fergusonite yttrium tantalate [No. 15] by DFT (PBEsol) → energy relative to the P-4m2 structure -190.3 meV/atom
HfSnO4 [Cmmm] by LAK (remark: doubtful: it includes the strain energy of another functional's geometry) → energy relative to the P-4m2 structure -112.9 meV/atom
ordered Mg₀.₅Zn₀.₅O [No. 166] by DFT-LDA → energy relative to the P-4m2 structure -21.67 meV/atom
wolframite-type scandium tantalate by DFT (PBE) → energy relative to the P-4m2 structure -154.4 meV/atom
HfNbO₄ [No. 65] by LAK (remark: doubtful: it includes the strain energy of another functional's geometry) → energy relative to the P-4m2 structure -78.60 meV/atom
aluminum tantalate [No. 15] by r2SCAN meta-GGA (remark: doubtful: it includes the strain energy of another functional's geometry) → energy relative to the P-4m2 structure -156.7 meV/atom
ordered Zn₀.₅Cd₀.₅Te [No. 160] by bond-order (force field) → energy relative to the P-4m2 structure 11.37 meV/atom
GeZrO₄ [No. 65] by LAK (remark: doubtful: it includes the strain energy of another functional's geometry) → energy relative to the P-4m2 structure -176.0 meV/atom
ordered Hf₀.₅Zr₀.₅S₂ [No. 88] by DFT-LDA (remark: doubtful: it includes the strain energy of another functional's geometry) → energy relative to the P-4m2 structure -7.82 meV/atom
Cd2SeTe [P3m1] by DFT (PBE) → energy relative to the P-4m2 structure 6.21 meV/atom
HfZrO4 [I41/a] by MACE-MPA-0 (machine-learned potential) → energy relative to the P-4m2 structure -0.73 meV/atom